Calculated properties

## CO2 adsorbed on Al/Ru-terminated RuAl(110)
rev-vdW-DF2 results
shortest O-Al distance (adsorbate O, surface Al): 1.91 Å
shortest O-Ru distance (adsorbate O, surface Ru): 2.27 Å
shortest C-Ru distance (adsorbate C, surface Ru): 2.02 Å
shortest C-Al distance (adsorbate C, surface Al): 2.53 Å
longest O-C bond length in the adsorbate: 1.37 Å

## COOH adsorbed on Al-terminated D023-ZrAl3(110)
rev-vdW-DF2 results
shortest O-Al distance (adsorbate O, surface Al): 1.89 Å
shortest C-Al distance (adsorbate C, surface Al): 2.04 Å
longest O-C bond length in the adsorbate: 1.33 Å
d(O–H) in the adsorbate: 0.99 Å